Calculated properties

face-centred cubic aluminum (111) surface carrying one tantalum adatom per surface cell, 111 Å² surface supercell
functional: DFT (r2SCAN)
mean Al-Ta bond length at the interface with the substrate, added-atom bonds only: 2.79 Å

CsCl-type RhAl(110) under a thin melt-quenched Ta layer, layer of 26 atoms per nm², mean of 2 samples, 100 Å² surface cell
functional: DFT (r2SCAN)
remark: a learned potential made the layer; the samples are probably one ordered structure
mean Al-Ta bond length at the interface with the substrate, added-atom bonds only: 2.94 Å
mean Rh-Ta bond length at the interface with the substrate, added-atom bonds only: 2.81 Å

CsCl-type NiAl(110) with one adsorbed Ta atom per cell, 93 Å² surface cell
functional: DFT (r2SCAN)
mean Al-Ta bond length at the interface with the substrate, added-atom bonds only: 2.63 Å
mean Ni-Ta bond length at the interface with the substrate, added-atom bonds only: 2.30 Å

CsCl-type RuAl(110) with one adsorbed Ta atom per cell, 101 Å² surface cell
functional: DFT (r2SCAN)
mean Al-Ta bond length at the interface with the substrate, added-atom bonds only: 2.82 Å
mean Ru-Ta bond length at the interface with the substrate, added-atom bonds only: 2.28 Å